First-principles data

Crystal & Space group & Theory & Result & experiment \\
\hline
TiO$_2$ & C2, monoclinic & DFT-HSE06 & calculated lowest direct bandgap 4.50 eV & TiO2 (anatase, I41/amd): smallest direct gap 3.5 eV \\
BiAcOF$_4$ & P3m1, trigonal & DFT-HSE06 & calculated lowest direct bandgap 6.70 eV & - \\
Ga$_2$Os & I4/mmm, tetragonal & r²SCAN+rVV10 & incompressibility 211 GPa & - \\
Nb$_2$AlN$_3$ & P6$_3$/mmc, hexagonal & DFT-r2SCAN & cell volume per atom 9.9 Å3/atom & - \\
SnSr$_3$OSe$_4$ & Pna2$_1$, orthorhombic & DFT-r2SCAN & E$_{form}$ -1.87 eV per atom & - \\
ZnNa$_2$Ge & P6$_3$/mmc, hexagonal & DFT-r2SCAN & E$_{form}$ -0.20 eV per atom & - \\
Mn$_3$CuF$_8$ & P1, triclinic & r²SCAN+U & density ρ 4.54 g cm⁻³; ΔE vs. competing phases 20 meV/atom & - \\
TaCrN$_2$ & R$\bar{3}$m, rhombohedral & DFT-r2SCAN & E$_{form}$ -0.87 eV per atom & - \\